[r2SCAN+rVV10] anti-K2NiF4-type Ba4Sb2O: average net Bader charge per Ba atom = 1.32 e, average net Bader charge per Sb atom = -1.91 e, average net Bader charge per O atom = -1.48 e
[r²SCAN] La9MgIn2 (space group P4/mmm): ρ × λ (worst axis) = 23.7 ×10⁻¹⁶ Ω m², spin polarization of the current = 2 %
[r²SCAN] ZnGa6Al (space group C2/m): interband ε_2 at 0.5 eV = 70, interband ε_2 at 0.75 eV = 55, interband ε_2 at 1 eV = 83, interband ε_2 at 1.25 eV = 91, interband ε_2 at 1.5 eV = 56, interband ε_2 at 2 eV = 24
[r2SCAN+rVV10] Fr5TlBr6 (space group C2/m): distance to the convex hull = 60 meV/atom, theoretical density = 5.27 g/cm^3, energy of formation including the spin-orbit interaction = -1.745 eV atom⁻¹
[r²SCAN] CaAgIrF6 (space group P-31c): EFG V_zz (F) = 14.4 ×10²¹ V/m², quadrupole asymmetry parameter for fluorine = 0.29
[r²SCAN] YAu2Zn (space group R-3m): atomic volume = 20 Å³ per atom
[r2SCAN + SOC] WMoCr14 (space group P4/mmm): MAE per unit volume = -0.18 MJ/m³, magneto-crystalline anisotropy energy E_MCA = -0.017 meV per magnetic atom
[r²SCAN] Cs2Au2Si (space group C2/c): D(E_F) with spin-orbit interaction = 0.31 per eV per atom